Calculated properties

AlGaSe<sub>3</sub> (space group R3c, no. 161) was studied in SevenNet-0 (machine-learned potential), where its shear modulus (VRH average) equals 14.01 GPa, its E<sub>Hill</sub> equals 39.51 GPa, its second-order elastic constant C<sub>11</sub> equals 106.2 GPa, its second-order elastic constant C<sub>12</sub> equals 85.17 GPa, its second-order elastic constant C<sub>13</sub> equals 44.54 GPa and its second-order elastic constant C<sub>33</sub> equals 102.6 GPa.

Within PET-MAD-S 1.6 (machine-learned potential), BaRuIrAs2 (space group I-4m2) is found to have a shear modulus (VRH average) of 44.05 GPa, an E<sub>Hill</sub> of 111.5 GPa, a second-order elastic constant C<sub>11</sub> of 177.3 GPa, a second-order elastic constant C<sub>12</sub> of 57.00 GPa, a second-order elastic constant C<sub>13</sub> of 43.66 GPa and a second-order elastic constant C<sub>33</sub> of 101.7 GPa.

GaAl2As2Sb (space group Imm2) was studied in PBEsol, where its shear modulus (VRH average) equals 36.36 GPa, its E<sub>Hill</sub> equals 91.86 GPa, its Poisson's ratio from the Hill-averaged bulk and shear moduli equals 0.263, its estimated Vickers hardness (empirical correlation) equals 5.491 GPa and its longitudinal sound speed in the polycrystalline material equals 5.060 km s⁻¹.

Ga<sub>6</sub>Te<sub>3</sub>SeS<sub>2</sub> (space group Cm, no. 8) was studied in PET-OMat-S+D3(BJ) (machine-learned potential), where its shear modulus (VRH average) equals 13.76 GPa, its E<sub>Hill</sub> equals 34.41 GPa and its Poisson's ratio from the Hill-averaged bulk and shear moduli equals 0.251.

Sn<sub>2</sub>VHfO<sub>8</sub> (space group Immm, no. 71) was studied in HISS, where its shear modulus (VRH average) equals 115.5 GPa, its E<sub>Hill</sub> equals 299.5 GPa, its highest Gamma-point phonon wavenumber of the calculated cell equals 855.9 cm^-1, its max. atomic spin moment m<sub>s</sub> equals 0.879 μ_B, its alloy formation enthalpy from the Cmmm parent compounds VSnO<sub>4</sub> and HfSnO<sub>4</sub> equals 27.02 meV/atom and its Poisson's ratio from the Hill-averaged bulk and shear moduli equals 0.297.

In<sub>2</sub>Pt<sub>2</sub>Sr (space group C2/m, no. 12) was studied in MACE-MPA-0 (machine-learned potential), where its shear modulus (VRH average) equals 24.29 GPa, its E<sub>Hill</sub> equals 63.79 GPa, its Poisson's ratio from the Hill-averaged bulk and shear moduli equals 0.313, its longitudinal sound speed in the polycrystalline material equals 3.071 km s⁻¹, its polycrystalline shear wave velocity equals 1.601 km s⁻¹ and its Debye temperature (elastic) equals 182.9 K.

Zr2Rh2Ag (space group P4/mbm) was studied in PBEsol, where its shear modulus (VRH average) equals 53.31 GPa, its E<sub>Hill</sub> equals 143.8 GPa, its second-order elastic constant C<sub>11</sub> equals 213.8 GPa, its second-order elastic constant C<sub>12</sub> equals 137.0 GPa, its second-order elastic constant C<sub>13</sub> equals 125.9 GPa and its second-order elastic constant C<sub>33</sub> equals 227.2 GPa.

Within MACE-MPA-0 (machine-learned potential), Y<sub>8</sub>O<sub>5</sub>N (space group C222, no. 21) is found to have a shear modulus (VRH average) of 60.92 GPa, an E<sub>Hill</sub> of 154.3 GPa, a highest Gamma-point phonon wavenumber of the calculated cell of 394.9 cm^-1, an alloy formation enthalpy from the I4/mmm parent compounds Y<sub>4</sub>N<sub>3</sub> and Y<sub>4</sub>O<sub>3</sub> of -15.07 meV/atom, a Poisson's ratio from the Hill-averaged bulk and shear moduli of 0.266 and a longitudinal sound speed in the polycrystalline material of 5.769 km s⁻¹.

Within PET-OMat-S (machine-learned potential), Hf2Au2In (space group P42/mnm) is found to have a shear modulus (VRH average) of 54.07 GPa, an E<sub>Hill</sub> of 142.3 GPa, a second-order elastic constant C<sub>11</sub> of 175.4 GPa, a second-order elastic constant C<sub>12</sub> of 110.7 GPa, a second-order elastic constant C<sub>13</sub> of 95.12 GPa and a second-order elastic constant C<sub>33</sub> of 210.8 GPa.

Within PET-MAD-S 1.6 (machine-learned potential), HgCu<sub>2</sub>GeS<sub>3</sub>Te (space group Cm, no. 8) is found to have a shear modulus (VRH average) of 23.91 GPa, an E<sub>Hill</sub> of 63.65 GPa, a Poisson's ratio from the Hill-averaged bulk and shear moduli of 0.331, a longitudinal sound speed in the polycrystalline material of 4.002 km s⁻¹, a polycrystalline shear wave velocity of 2.012 km s⁻¹ and a Debye temperature (elastic) of 240.0 K.

NiFe<sub>5</sub>Mn (space group R3m, no. 160) was studied in MEAM (force field), where its shear modulus (VRH average) equals 47.82 GPa, its E<sub>Hill</sub> equals 131.1 GPa, its second-order elastic constant C<sub>11</sub> equals 260.7 GPa, its second-order elastic constant C<sub>12</sub> equals 134.8 GPa, its second-order elastic constant C<sub>13</sub> equals 113.9 GPa and its second-order elastic constant C<sub>33</sub> equals 271.8 GPa.

Within PET-MAD-S 1.6 (machine-learned potential), Sn<sub>3</sub>Pd<sub>2</sub>PtY<sub>3</sub> (space group P-62m, no. 189) is found to have a shear modulus (VRH average) of 46.10 GPa, an E<sub>Hill</sub> of 118.5 GPa, a second-order elastic constant C<sub>11</sub> of 151.0 GPa, a second-order elastic constant C<sub>12</sub> of 53.87 GPa, a second-order elastic constant C<sub>13</sub> of 72.68 GPa and a second-order elastic constant C<sub>33</sub> of 129.6 GPa.

Mg<sub>5</sub>SrO<sub>6</sub> (space group C2/m, no. 12) was studied in rigid-ion Morse (force field), where its shear modulus (VRH average) equals 72.07 GPa, its E<sub>Hill</sub> equals 183.5 GPa, its highest Gamma-point phonon wavenumber of the calculated cell equals 662.5 cm^-1, its Poisson's ratio from the Hill-averaged bulk and shear moduli equals 0.273, its longitudinal sound speed in the polycrystalline material equals 7.692 km s⁻¹ and its polycrystalline shear wave velocity equals 4.296 km s⁻¹.

Within PBEsol, FeTa2O6 (space group C2/m) is found to have a shear modulus (VRH average) of 52.17 GPa, an E<sub>Hill</sub> of 136.9 GPa, a max. atomic spin moment m<sub>s</sub> of 3.371 μ_B, a Poisson's ratio from the Hill-averaged bulk and shear moduli of 0.312, a longitudinal sound speed in the polycrystalline material of 4.942 km s⁻¹ and a polycrystalline shear wave velocity of 2.585 km s⁻¹. When FeTa2O6 (P42/mnm) is measured, the ordered moment is 4.08 μB (for Fe).

Ge<sub>2</sub>SeO<sub>3</sub> (space group P2<sub>1</sub>, no. 4) was studied in MACE-MPA-0 (machine-learned potential), where its shear modulus (VRH average) equals 18.75 GPa, its E<sub>Hill</sub> equals 44.27 GPa, its highest Gamma-point phonon wavenumber of the calculated cell equals 800.2 cm^-1, its alloy formation enthalpy from the P41212 parent compounds GeO<sub>2</sub> and GeSe<sub>2</sub> equals 65.25 meV/atom, its Poisson's ratio from the Hill-averaged bulk and shear moduli equals 0.181 and its longitudinal sound speed in the polycrystalline material equals 3.459 km s⁻¹.

InScSe<sub>2</sub> (space group R-3m, no. 166) was studied in SevenNet-0 (machine-learned potential), where its shear modulus (VRH average) equals 17.85 GPa, its E<sub>Hill</sub> equals 46.36 GPa, its second-order elastic constant C<sub>11</sub> equals 59.76 GPa, its second-order elastic constant C<sub>12</sub> equals 19.02 GPa, its second-order elastic constant C<sub>13</sub> equals 28.41 GPa and its second-order elastic constant C<sub>33</sub> equals 81.13 GPa.